formula  space group  system  theory  calculated minimum vertical band gap [eV]
SrInSiH  #156  -  B3PW91  2.134
AuC2N3  Cmcm  +1.2% biaxial strain in the (001) plane  evGW@r²SCAN  5.020
SnSi₅C₆  #156  (0001) plane strained biaxially by -1.6%  r2SCAN  2.616
SrLaAsS  #160  -  M06-SX  1.720
MgHgZnS₃  #8  -  r2SCAN  1.767
NaLi₂F₃  #139  -  r2SCAN  6.782
SrSiF₆  #148  -  HSE06  9.324
CdZnSeTe  #25  -  PBEsol+D3(BJ)  0.606